Computed values

We ran DFT-PBE on the (1 1 1) surface of fcc palladium (13.7 Å slab) and found that its N(E) within ~0.2 eV of E$_F$ is 2.330 states/eV per atom.